First-principles data

* ZB InP, Pt-for-In substitution (Pt_In): G0W0 from r2SCAN + r2SCAN+rVV10 relaxation energies (remark: spin-orbit coupling matters here, and is left out; less sure for a partly filled d or f shell; a charge may not be stable; not converged with the cell's size; not checked against measurements) trap level Et − Ev (-/2-) 1.41 eV
* CHCHCHCHC* + O* → CHCCHCHC* + OH* on Ru(10-11): optB88-vdW//rev-vdW-DF2 (remark: the same calculation in rev-vdW-DF2 missed its lab check) ETS − EIS, with the reactants adsorbed separately as the initial state 1.73 eV
* a-InGaZnO4 at a low density of 5.53 g/cm³, O atom (bonded to 2 In, 1 Ga and 1 Zn at 1.87 to 2.16 Å), defect-free, quenched sample 1: HSE06 on r2SCAN geometries (remark: such values missed their lab check; a learned potential made the glass) C_Q (e²qQ/h) of ¹⁷O -2.43 MHz
* M-phase (P21/c) Hf0.5Zr0.5O2 (-101) film with 8 layers of metal ions and vacuum on both sides, Hf and Zr in alternate planes, with 1 × (O added as a peroxide) on each face per 35 Å² cell: PBEsol on r2SCAN+rVV10 geometries (remark: not checked against measurements) surface energy per unit area (mean of both faces, relative to the crystal and free O2 at 0 K) 1.43 J/m², ΔE vs. bulk m-phase (P21/c) and free O2 at 0 K 390.0 meV per cation, peroxide formation energy per added O, referenced to the clean slab and O2 (negative = exothermic) 0.052 eV, absolute electrostatic potential energy difference between the vacuum regions on either side of the slab 1.09 eV
* the 180° domain wall on (10-10) in wurtzite MgSe, the zigzag inversion boundary IDB*, at +3% biaxial strain across the polar axis: HSE06 on r2SCAN+rVV10 geometries (remark: not checked against measurements) wall energy 52.1 mJ/m², ΔE‡ for a one-step displacement of the whole domain wall, per wall area 121.7 mJ/m²
* Re2Zr in P63/mmc, r2SCAN structure: HSE06 + Boltzmann transport with a constant mean free path (remark: the same calculation in r2SCAN missed its lab check) 1/(e·abs(mean RH)) at 295 K 9.91 ×10²² cm⁻³, μH/λ at 295 K (mean free path λ in nm) 0.524 cm²/Vs
* Cd solute atom at the [001] symmetric tilt Σ5 (210) grain boundary in face-centred cubic Al, one solute atom per 0.89 nm²: RPBE (remark: only its sign in r2SCAN was checked against measurements) Rice-Wang embrittlement energy per solute atom, signed negative for embrittlers and positive for cohesion enhancers, solute at its lowest-energy site on either fracture surface -0.41 eV
* HCOOH(a) → HCOO(a) + H(a) on the Mo(110) surface with a preadsorbed chlorine density of 8.9 atoms/nm², 1.12 nm² cell: harmonic transition-state theory on RPBE//rev-vdW-DF2 (remark: the layer rearranges into a higher form than its reference, and a lower one may exist; any barrier to entering the layer is left out) log10 of the reactive uptake coefficient at 300 °C, excluding site blocking by the layer -16.4
* the reaction HCl* → Cl* + H* on Si-terminated NiSi2(111): RPBE//rev-vdW-DF2 (remark: not checked against measurements) ΔrE for separately adsorbed species -1.24 eV
* freestanding (211)-oriented antipolar Pbca HfO2 thin film with a thickness of 5 cation layers, indexed on a 10.0 × 5.2 × 5.0 Å cell, bare: r2SCAN+rVV10 (remark: not checked against measurements) mean bond length in cation plane 1 from each surface, averaged over both sides 2.110 Å, mean bond length in cation plane 2 from each surface, averaged over both sides 2.131 Å, mean bond length in cation plane 3 from each surface, averaged over both sides 2.132 Å
* β-Si3N4(0001) surface terminated with 6.0 OH nm⁻² and 6.0 NH nm⁻², reaction O-H* + MoO2(acac)2 → O-MoO(OH)(acac)2* (MoO2(acac)2 = bis(acetylacetonato)dioxomolybdenum), 1.50 nm² cell: rev-vdW-DF2//r2SCAN+rVV10 (remark: r2SCAN+rVV10 missed its lab check on barriers; a higher saddle may lie on the way; an unconfirmed saddle; the slab has a lower form) activation energy from the adsorbed state 1.24 eV, energy of the transition state with respect to the separated reactants 0.03 eV
* borosilicate glass with an atomic ratio B:Si = 4:15 (modeled as Si30B8O72), reaction Si-O + HF → Si-F + H-O of one molecule with one Si-O bond, at one 1.61 Å bond picked as typical, with the attacked Si bonded to 4 O, and the leaving O to 2 Si at an angle of 148° to the bond: rev-vdW-DF2 on r2SCAN+rVV10 geometries (remark: not checked against measurements; the glass is a bond-switching model) initial-state energy (molecule next to the bond) referenced to the free gas and the bare glass -0.39 eV
* baddeleyite-type (P21/c) ZrO2 with Y substituting 6.25% of the cations, dopant-compensating vacancies on 1.56% of the O sites and additional uncompensated vacancies on 1.56% of the O sites, stress-free, one quasi-random Zr30Y2O62 cell: LDA (remark: not checked against measurements) relative energy (polar Pca2_1 phase = 0) -23.5 meV per formula unit
* otherwise Cl-covered Si(001)-2×1 with rebonded SB steps, reaction Cl* + H* → HCl(g) (recombinative desorption) at two neighbouring rebonded atoms at a step's foot (Si-Cl and Si-H), 4.73 nm² cell: HSE06-D3(BJ)//r2SCAN+rVV10 with a ωB97M-V cluster correction (remark: r2SCAN+rVV10 missed its lab check on barriers; the saddle may be that of another motion) forward activation energy 2.97 eV, energy barrier of the reverse surface reaction, from adsorbed products 0.05 eV
* gas-phase ion-pair formation e⁻ + SnMe3(OiPr) → SnMe2(OiPr)⁺ + CH3⁻ + e⁻: r2SCAN-D4//ωB97X-D3(BJ) (remark: not checked against measurements) Eth (thermochemical, 0 K) 9.21 eV
* non-crystalline In–Ga–Zn oxide with [In]:[Ga]:[Zn] = 1:1:2, O atom (bonded to 1 In and 3 Zn at 1.92 to 2.29 Å) (the higher in coupling of 2 such), defect-free, quenched sample 6: r²SCAN (remark: such values missed their lab check; a learned potential made the glass) C_Q (e²qQ/h) of ¹⁷O 3.33 MHz, asymmetry parameter η of the electric field gradient tensor 0.46
* gaseous P(SiH3)2⁺, singlet, rearranged, cation of: bis(silyl)phosphorus: ωB97X-D3(BJ) shortest P–Si distance 2.097 Å
* 4H-SiC, C self-interstitial (C_i), 4H polytype, charge +1, spin 1/2, about C1 symmetry, nucleus: Si with 4 C at 1.83 to 1.88 Å, 2.58 Å from the atom with the most spin, mean of 2 alike: DD-PBE0 on HSE06 geometries atomic spin population (Voronoi partitioning) 0.034 electrons
* an O vacancy with added H near the interface of amorphous Al2O3 on amorphous In3GaZn2O8, 0.4 Å into the amorphous In3GaZn2O8 from interface 1: HISS (remark: one site in one model; a lower structure may be missing; the passivant doesn't stay bonded at the defect; its depth differs with its charge; not checked against measurements) reaction energy for defect passivation using H2 molecules as source or sink of atoms, Fermi level at the middle of the amorphous In3GaZn2O8 band gap (exothermic negative) -1.73 eV
* amorphous SiO2 with 4.1 OH/nm², reaction O-H* + HfCl4 → O-HfCl3* + HCl at a full inhibitor layer of acetic acid (bound by AcOH + OH* → C2H3O2* + H2O; 3.4 per nm²), 1.45 nm² cell: optB88-vdW//r2SCAN+rVV10 (remark: not checked against measurements; one patch of a glass that a learned potential made; the slab has a lower form) energy of the transition state with respect to the separated reactants -0.19 eV, activation energy from the adsorbed state 1.17 eV, transition-state energy difference between the inhibited and uninhibited surfaces (inhibited − uninhibited, each at its best site) 0.50 eV, E(separated products) − E(separated reactants) -0.30 eV
* decomposition of adsorbed SiI2N(C(CH3)(NCH(CH3)2))(CH(CH3)2) to adsorbed SiIN(C(CH3)(NCH(CH3)2))(CH(CH3)2) and an adsorbed iodine atom on the Ni termination of δ-Ni2Si(100) (indexed with b < a < c): RPBE//rev-vdW-DF2 forward activation barrier from the adsorbed reactant 0.25 eV
* ZrO2:Ce (Pca2₁, Ce on 6.25% of cation sites), clamped to the polar phase's (111) plane at -2% biaxial strain, in its own lowest orientation, one quasi-random Zr30Ce2O64 cell: LDA (remark: not checked against measurements) energy relative to the polar orthorhombic Pca2_1 film -0.3 meV per formula unit
* non-crystalline In–Ga–Zn oxide with [In]:[Ga]:[Zn] = 3:2:1, O atom (neighbours Zn at 1.94 Å (which has 4 O), In at 2.09 Å (5 O), In at 2.10 Å (5 O)), defect-free, quenched sample 2: r²SCAN (remark: not checked against measurements; a learned potential made the glass) O 1s XPS binding energy shift (initial-state approximation) referenced to the mean of all O sites in the defect-free film -0.30 eV
* amorphous Ga-Zn oxide (Ga:Zn = 1:5), O atom (bonded to 1 Ga and 3 Zn; 2.67 Å from the defect) at an O vacancy holding two H (charge +2; as one H on metal and a hydroxyl; the missing O was bonded to 4 Zn; nearest metals Zn at 2.1 Å, Zn at 2.2 Å, Zn at 2.3 Å, Zn at 2.8 Å and Zn at 3.7 Å): r²SCAN (remark: such values missed their lab check; a learned potential made the glass) C_Q (e²qQ/h) of ¹⁷O 2.41 MHz, asymmetry parameter η of the electric field gradient tensor 0.46